First-principles data

cubic CaHg2In(1 1 0) surface (space group Fm-3m, cubic), slab: large; RPBE (remark: relaxed again to a volume 14% larger than its try's); RPBE adsorption energy of O: -0.54 eV